r²SCAN+rVV10 run on bare (0001) face of ruthenium, reaction HfCp(NMe2)3 → C11H22HfN3* + H* (by C-H scission; HfCp(NMe2)3 = (cyclopentadienyl)tris(dimethylamido)hafnium) at a full inhibitor layer of N,N-dimethylaniline (bound by PhNMe2 → C8H10N* + ½ H2; 1.9 per nm²), 1.57 nm² cell (remark: not checked against measurements) finished: TS energy relative to separated reactants = 0.60 eV, reaction barrier from the adsorbed state = 1.47 eV, ΔETS = ETS(with inhibitor) − ETS(without inhibitor), best site on each surface = 3.65 eV
r2SCAN run on F on O's site in amorphous In-Ga-Zn oxide (In:Ga:Zn = 2:3:1), at an O site originally bonded to Ga at 1.87 Å, Ga at 1.93 Å, In at 2.18 Å, Fermi level at the conduction band minimum, against ½F2 and ½O2 (remark: a learned potential made the glass; not checked against measurements; one site in one model; in a larger cell the conduction band may take its electrons) finished: formation energy at charge -1 = 1.80 eV